Simulation summary

When GaRuO4 (I4_1md) is calculated with DFT (r2SCAN), the decomposition energy ΔEd (compound minus competing phases) is 4 meV/atom.
We ran hybrid DFT (HSE06) on MgAl2O(BO3)2 (R-3c) and found that its decomposition energy ΔEd (compound minus competing phases) is 21 meV/atom.
When La4Au3Zn4Si3 (Amm2) is calculated with DFT (r2SCAN), the decomposition energy ΔEd (compound minus competing phases) is 30 meV/atom, the cohesive energy is 3.99 eV atom⁻¹ and the DOS(EF) is 0.53 per eV per atom.
We ran r2SCAN+rVV10 on Tl2CuAu3Se3 (P2/c) and found that its decomposition energy ΔEd (compound minus competing phases) is 24 meV/atom.
We ran r2SCAN+D4 on As2O3 (Fdd2) and found that its decomposition energy ΔEd (compound minus competing phases) is 20 meV/atom.
We ran DFT (r2SCAN) on Ni9H (I4/mmm) and found that its decomposition energy ΔEd (compound minus competing phases) is 18 meV/atom, its cohesive energy is 4.41 eV atom⁻¹ and its DOS(EF) is 1.14 per eV per atom.
When BaCa(CO3)2 (R3) is calculated with hybrid DFT (HSE06), the decomposition energy ΔEd (compound minus competing phases) is 11 meV/atom.
We ran DFT (r2SCAN) on Cs5Rb2Ni2F11 (I4/mmm) and found that its decomposition energy ΔEd (compound minus competing phases) is 3 meV/atom.
We ran DFT (r2SCAN) on LuAgAl (P-62m) and found that its decomposition energy ΔEd (compound minus competing phases) is 18 meV/atom, its cohesive energy is 4.01 eV atom⁻¹ and its DOS(EF) is 0.53 per eV per atom.
We ran r2SCAN+rVV10 on CuHg2AsS4 (Cm) and found that its decomposition energy ΔEd (compound minus competing phases) is 63 meV/atom.
We ran optB86b-vdW on PdPtI4 (P-1) and found that its decomposition energy ΔEd (compound minus competing phases) is 59 meV/atom.
We ran DFT (r2SCAN) on Na2CaCu3O6 (P-1) and found that its decomposition energy ΔEd (compound minus competing phases) is 19 meV/atom.
When Ba7Mo2Tc4O21 (R-3m) is calculated with r2SCAN+U, the decomposition energy ΔEd (compound minus competing phases) is 9 meV/atom.
When CsPbO(CO3) (P1) is calculated with DFT (r2SCAN), the decomposition energy ΔEd (compound minus competing phases) is 55 meV/atom.
We ran DFT (r2SCAN) on MnNi (Pnma) and found that its decomposition energy ΔEd (compound minus competing phases) is 88 meV/atom and its DOS(EF) is 0.41 per eV per atom.
We ran DFT (r2SCAN) on CsNaRe2O8 (P-3m1) and found that its decomposition energy ΔEd (compound minus competing phases) is 14 meV/atom.
We ran DFT (r2SCAN) on Co2RhPt2 (P4_12_12) and found that its decomposition energy ΔEd (compound minus competing phases) is 25 meV/atom and its DOS(EF) is 0.71 per eV per atom.
When LiCoMnF6 (P4_2nm) is calculated with r2SCAN+U, the decomposition energy ΔEd (compound minus competing phases) is 24 meV/atom.
We ran DFT (r2SCAN) on Nowotny–Juza LiCdP and found that its decomposition energy ΔEd (compound minus competing phases) is -83 meV/atom.
When TlFeF6 (R-3) is calculated with r2SCAN+U, the decomposition energy ΔEd (compound minus competing phases) is 25 meV/atom.
We ran DFT (r2SCAN) on LuVGe (I4/mmm) and found that its decomposition energy ΔEd (compound minus competing phases) is -13 meV/atom and its DOS(EF) is 0.32 per eV per atom.
We ran DFT (r2SCAN) on CaCr2Se4 (Fd-3m) and found that its decomposition energy ΔEd (compound minus competing phases) is 124 meV/atom.
We ran r2SCAN+rVV10 on YIn3Cl6 (P2_1) and found that its decomposition energy ΔEd (compound minus competing phases) is 33 meV/atom.
When cubic perovskite potassium nickel trifluoride is calculated with r2SCAN+rVV10, the decomposition energy ΔEd (compound minus competing phases) is -27 meV/atom.